DFT results

Au2CsF8Rb (Imm2) / BEEF-vdW (remark: doubtful: the cell and its end members may not have kept one structure) / alloy formation enthalpy from the Immm parent compounds CsAuF4 and RbAuF4: 3.049 meV per atom